compound & symmetry & functional & electronic density of states near the Fermi level (within about 0.4 eV) [states/eV per atom] & highest zone-center phonon frequency of the computed cell [cm⁻¹] & alloy formation enthalpy from the Pmm2 parent compounds TiSi₃C₄ and TiV₃C₄ [meV/atom] \\
\hline
TiV2SiC4 & Pmm2 & DFT-r2SCAN & 0.441 & 767.6 & 78.61 \\